{"formula": "CH3CC adsorbed on Mo(321)", "xc": "rev-vdW-DF2", "shortest adsorbate-to-substrate C–Mo bond distance [angstrom]": 2.14, "maximum C-C bond length within the adsorbate [angstrom]": 1.51, "longest carbon-hydrogen bond length in the adsorbate [angstrom]": 1.11}